Computed values

Formula	Space group	Functional	Energy of mixing from InGaB2As4 and InGaB2P4 in the Cm structure [meV/atom]
GaInB2As2P2	P1, no. 1	PBEsol	14.21